Simulation summary

| Compound | Functional | Remark | Shortest N–Ru bond length between adsorbate and surface [Å] | Shortest C–Ru bond length between adsorbate and surface [Å] | Shortest Si–Ru bond length between adsorbate and surface [Å] | Shortest H–Ru bond length between adsorbate and surface [Å] | Longest C–N bond in the adsorbed species [Å] | C–C bond distance in the adsorbate [Å] |
|---|---|---|---|---|---|---|---|---|
| SiH2N(C(CH3)(NCH3))(CH3) adsorbed on Ru(0001) | rev-vdW-DF2 | some starts fell apart, so it may be short-lived | 2.15 | 2.16 | 2.34 | 1.70 | 1.48 | 1.52 |